Computed values

Within r2SCAN+rVV10, Br8 Cs1 Nb1 Tl2 (P2/m) is found to have a Bader partial charge averaged over Cs sites of 0.86 e, a Bader partial charge averaged over Tl sites of 0.69 e, a Bader partial charge averaged over Nb sites of 2.13 e and a Bader partial charge averaged over Br sites of -0.55 e.

Bi4 F1 La4 O3 S8 (I-42m) was studied in r2SCAN+rVV10, where its D(E_F) equals 0.19 per eV per atom.